DFT results

| compound | symmetry | method | result |
|---|---|---|---|
| Ca6InO8 | Fm-3m | r2SCAN | Im ε_inter at ħω = 3 eV 0.00; Im ε_inter at ħω = 5 eV 0.47 |
| RbTmO2 | R-3m | r2SCAN | Pugh's ductility index (B/G) 1.66; P-wave velocity V_P 4.85 km/s; v_t 2.80 km/s; mean sound velocity v_m 3.11 km/s; T_Debye 365 K; minimum lattice thermal conductivity κ_min 0.90 W/(m·K) |
| KAg2PuCl6 | R-3 | HSE06 | theoretical band-gap energy 3.5 eV |
| Sr2RhPdGa4 | Amm2 | r2SCAN | reflectance at a wavelength of 450 nm 39 %; reflectance at a wavelength of 550 nm 51 %; reflectance at a wavelength of 633 nm 64 %; reflectance at a wavelength of 650 nm 65 % |
| Bi6AsO12 | R-3 | r2SCAN | nearest-neighbour bond length d(As–O) 1.87 Å; nearest-neighbour bond length d(Bi–O) 2.18 Å |
| Ni2GaAs | P21/c | r2SCAN | CIE L* 78; a* 1; yellowness (b*) 5; CIE 1976 a,b chroma 5 |
| Mg2(Se2O5)(SeO3) | P-1 | r2SCAN | average net Bader charge per Mg atom 1.78 e; average net Bader charge per Se atom 2.07 e; average net Bader charge per O atom -1.22 e |
| RaNiAtO6 | C2 | HSE06 | theoretical direct band gap 2.12 eV; theoretical band gap including spin-orbit coupling 2.11 eV |
| Sr3Ni4Zn4 | I-43m | r2SCAN | reflectance at a wavelength of 450 nm 47 %; reflectance at a wavelength of 550 nm 54 %; reflectance at a wavelength of 633 nm 58 %; reflectance at a wavelength of 650 nm 61 % |
| Ta2Zn3Al | P63/mmc | r2SCAN | first-neighbor distance r(Zn–Zn) 2.41 Å; nearest-neighbour bond length d(Zn–Al) 2.53 Å; nearest-neighbour bond length d(Ta–Zn) 2.92 Å |
| La2CoRuSi2 | P-4m2 | r2SCAN | Ru 4d orbital occupancy per atom 7.4; occupied Ru 4d band center relative to the Fermi level -2.82 eV; Si 3p orbital occupancy per atom 2.8; occupied Si 3p band center relative to the Fermi level -3.05 eV |
| Sc2MnIr3 | P63/mmc | r2SCAN | total DOS at the Fermi energy calculated with SOC 0.65 per eV per atom; cohesive energy E_c including the spin-orbit interaction 5.91 eV atom⁻¹ |